{"formula": "MoAg₄", "sg": "I4/m, #87", "xc": "MACE-MPA-0 (machine-learned potential)", "remark": "without LO-TO splitting", "highest optical phonon frequency at Γ [cm⁻¹]": 152}
{"formula": "Ba₃HfMn₂O₉", "sg": "P3m1, #156", "xc": "SevenNet-l3i5 (machine-learned potential)", "remark": "without LO-TO splitting", "highest optical phonon frequency at Γ [cm⁻¹]": 687}